Simulation summary

Ni₂CaAs₂ (I4/mmm) by r2SCAN → smallest principal value of ħω_p 4.35 eV, solar absorptivity of a planar surface 46 %, localized surface plasmon resonance quality factor −ε1/ε2 at 633 nm 0.00, R at 633 nm 49 %, visible light transmittance of a 10 nm thick film 33 %
cubic silicon diphosphide by r2SCAN → smallest principal value of ħω_p 2.80 eV, solar absorptivity of a planar surface 56 %, localized surface plasmon resonance quality factor −ε1/ε2 at 532 nm 0.00, R at 532 nm 49 %, light transmittance τv of a layer of thickness 10 nm under daylight illumination 21 %, reflectance difference between polarizations at 532 nm 0 points
Ag₃Mg₁₄Ca₂ (R3̄m), wavelength: 350, thickness: 10 by PBEsol → smallest principal value of ħω_p 4.29 eV, ratio of the second-largest to the largest principal plasma energy 0.93, R at 350 nm 76 %, localized surface plasmon resonance quality factor −ε1/ε2 at 350 nm 2.18, lightness index L* 91, CIELAB a* -1
LiSb (P4/mmm) by r2SCAN → smallest principal value of ħω_p 4.57 eV, solar absorptivity of a planar surface 23 %, localized surface plasmon resonance quality factor −ε1/ε2 at 250 nm 0.35, R at 250 nm 47 %, light transmittance τv of a layer of thickness 10 nm under daylight illumination 62 %, reflectance difference between polarizations at 250 nm 9 points
LiMg2Sn2 (I4/mmm), wavelength: 300, thickness: 10 by PBE → smallest principal value of ħω_p 5.60 eV, R at 300 nm 81 %, localized surface plasmon resonance quality factor −ε1/ε2 at 300 nm 2.66, lightness index L* 88, CIELAB a* -4, b* (yellowness/blueness) 1
AlLi₃Ge (R3m), wavelength: 200, thickness: 10 by r2SCAN → smallest principal value of ħω_p 2.90 eV, R at 200 nm 67 %, localized surface plasmon resonance quality factor −ε1/ε2 at 200 nm 1.68, lightness index L* 77, CIELAB a* -2, b* (yellowness/blueness) -2
In₂PdY (Cmcm), wavelength: 633, thickness: 10 by PBEsol → smallest principal value of ħω_p 3.15 eV, R at 633 nm 54 %, localized surface plasmon resonance quality factor −ε1/ε2 at 633 nm 0.11, lightness index L* 78, CIELAB a* -1, b* (yellowness/blueness) 2
germanium monophosphide (GeP) (Fm3̄m), wavelength: 800, thickness: 10 by PBEsol → smallest principal value of ħω_p 10.19 eV, R at 800 nm 77 %, localized surface plasmon resonance quality factor −ε1/ε2 at 800 nm 0.15, lightness index L* 91, CIELAB a* 4, b* (yellowness/blueness) 1
Cu₂SrBaSi₂ (P3̄m1), wavelength: 633, thickness: 10 by r2SCAN → smallest principal value of ħω_p 1.33 eV, ratio of the second-largest to the largest principal plasma energy 1, photon-energy span of the optically clear window above the lowest-lying plasmon mode 0.00 eV, R at 633 nm 61 %, localized surface plasmon resonance quality factor −ε1/ε2 at 633 nm 0.48, lightness index L* 82
AcB6 (P6/mmm) by r2SCAN → smallest principal value of ħω_p 2.36 eV, solar absorptivity of a planar surface 61 %, localized surface plasmon resonance quality factor −ε1/ε2 at 555 nm 0.00, R at 555 nm 14 %, light transmittance τv of a layer of thickness 10 nm under daylight illumination 86 %, reflectance difference between polarizations at 555 nm 4 points
HfI (P4/nmm) by r2SCAN → smallest principal value of ħω_p 0.29 eV, solar absorptivity of a planar surface 64 %, localized surface plasmon resonance quality factor −ε1/ε2 at 633 nm 0.00, R at 633 nm 28 %, light transmittance τv of a layer of thickness 10 nm under daylight illumination 51 %
HgNaI (Cmcm) by r2SCAN+rVV10 → smallest principal value of ħω_p 0.01 eV, solar absorptivity of a planar surface 68 %, localized surface plasmon resonance quality factor −ε1/ε2 at 633 nm 0.00, R at 633 nm 32 %, reflectance difference between polarizations at 633 nm 16 points, light transmittance τv of a layer of thickness 10 nm under daylight illumination 41 %
Ti₄O₅ (I4/m) by r2SCAN+rVV10 → smallest principal value of ħω_p 3.07 eV, solar absorptivity of a planar surface 25 %, localized surface plasmon resonance quality factor −ε1/ε2 at 633 nm 1.49, R at 633 nm 78 %, reflectance difference between polarizations at 633 nm 4 points
WTiO₄ (C2/m) by r2SCAN → smallest principal value of ħω_p 1.53 eV
Sr2CaCd2 (I4/mmm), wavelength: 633, thickness: 10 by PBEsol → smallest principal value of ħω_p 3.37 eV, ratio of the second-largest to the largest principal plasma energy 1, R at 633 nm 65 %, localized surface plasmon resonance quality factor −ε1/ε2 at 633 nm 1.15, lightness index L* 78, CIELAB a* 11
KNa2Li2Bi4 (I4mm) by r2SCAN+rVV10 → smallest principal value of ħω_p 0.48 eV
WLiO₃ (R3c), wavelength: 633, thickness: 200 by PBEsol → smallest principal value of ħω_p 4.58 eV, photon-energy span of the optically clear window above the lowest-lying plasmon mode 1.50 eV, R at 633 nm 52 %, localized surface plasmon resonance quality factor −ε1/ε2 at 633 nm 1.57, lightness index L* 55, CIELAB a* 28
ZnPtGe (Pnma), wavelength: 633, thickness: 10 by PBEsol → smallest principal value of ħω_p 6.01 eV, ratio of the second-largest to the largest principal plasma energy 0.87, R at 633 nm 76 %, localized surface plasmon resonance quality factor −ε1/ε2 at 633 nm 1.52, lightness index L* 84, CIELAB a* 3
barium diazenide (BaN₂) (P3₁21), wavelength: 633, thickness: 10 by r2SCAN → smallest principal value of ħω_p 0.88 eV, photon-energy span of the optically clear window above the lowest-lying plasmon mode 0.07 eV, R at 633 nm 69 %, localized surface plasmon resonance quality factor −ε1/ε2 at 633 nm 5.80, lightness index L* 84, CIELAB a* -6
Sr₃NaF₆ (R3̄m) by r2SCAN → smallest principal value of ħω_p 0.02 eV, solar absorptivity of a planar surface 67 %
ZnC2 (P-3m1), wavelength: 633, thickness: 10 by r2SCAN → smallest principal value of ħω_p 0.07 eV, R at 633 nm 34 %, localized surface plasmon resonance quality factor −ε1/ε2 at 633 nm 0.00, lightness index L* 65, CIELAB a* -1, b* (yellowness/blueness) -7
LiBi (P4/mmm) by r2SCAN → smallest principal value of ħω_p 5.59 eV, solar absorptivity of a planar surface 17 %, localized surface plasmon resonance quality factor −ε1/ε2 at 250 nm 0.21, R at 250 nm 39 %, light transmittance τv of a layer of thickness 10 nm under daylight illumination 62 %, reflectance difference between polarizations at 250 nm 18 points
KBi (Pmma) by r2SCAN → smallest principal value of ħω_p 1.77 eV, solar absorptivity of a planar surface 52 %, localized surface plasmon resonance quality factor −ε1/ε2 at 1550 nm 0.00, R at 1550 nm 31 %, reflectance difference between polarizations at 1550 nm 48 points, ratio of the second-largest to the largest principal plasma energy 0.65
Al₃TiY₂ (R3̄m), wavelength: 555, thickness: 10 by PBEsol → smallest principal value of ħω_p 2.47 eV, ratio of the second-largest to the largest principal plasma energy 0.95, R at 555 nm 55 %, localized surface plasmon resonance quality factor −ε1/ε2 at 555 nm 0.13, lightness index L* 79, CIELAB a* 1
WI₂F₆ (Fmmm) by r2SCAN → smallest principal value of ħω_p 0.03 eV, solar absorptivity of a planar surface 58 %, localized surface plasmon resonance quality factor −ε1/ε2 at 633 nm 4.82, R at 633 nm 35 %, reflectance difference between polarizations at 633 nm 95 points
CuLuSi (P6₃/mmc), wavelength: 633, thickness: 10 by PBEsol → smallest principal value of ħω_p 2.72 eV, ratio of the second-largest to the largest principal plasma energy 1, R at 633 nm 66 %, localized surface plasmon resonance quality factor −ε1/ε2 at 633 nm 0.68, lightness index L* 77, CIELAB a* 8
Y₂KS₃ (P3̄m1) by r2SCAN+rVV10 → smallest principal value of ħω_p 0.74 eV, solar absorptivity of a planar surface 64 %, localized surface plasmon resonance quality factor −ε1/ε2 at 633 nm 0.25, R at 633 nm 28 %
Pd3Pt5P (Cmcm), wavelength: 633, thickness: 10 by PBEsol → smallest principal value of ħω_p 2.96 eV, ratio of the second-largest to the largest principal plasma energy 0.95, R at 633 nm 69 %, localized surface plasmon resonance quality factor −ε1/ε2 at 633 nm 0.62, lightness index L* 85, CIELAB a* 1
ZnIr₄B₃ (Pmmm), wavelength: 633, thickness: 10 by PBEsol → smallest principal value of ħω_p 4.70 eV, R at 633 nm 47 %, localized surface plasmon resonance quality factor −ε1/ε2 at 633 nm 0.00, lightness index L* 73, CIELAB a* 0.00, b* (yellowness/blueness) 2
ZrScN₂ (R3̄m) by r2SCAN → smallest principal value of ħω_p 6.32 eV, solar absorptivity of a planar surface 30 %, localized surface plasmon resonance quality factor −ε1/ε2 at 633 nm 4.09, R at 633 nm 83 %, light transmittance τv of a layer of thickness 10 nm under daylight illumination 90 %, reflectance difference between polarizations at 633 nm 13 points
InAuMg (F4̄3m) by r2SCAN → smallest principal value of ħω_p 7.63 eV, solar absorptivity of a planar surface 21 %, localized surface plasmon resonance quality factor −ε1/ε2 at 633 nm 3.08, R at 633 nm 87 %, light transmittance τv of a layer of thickness 10 nm under daylight illumination 53 %
NbBa₂O₄ (I4/mmm) by r2SCAN+rVV10 → smallest principal value of ħω_p 0.51 eV, solar absorptivity of a planar surface 69 %, localized surface plasmon resonance quality factor −ε1/ε2 at 633 nm 0.00, R at 633 nm 5 %, light transmittance τv of a layer of thickness 10 nm under daylight illumination 96 %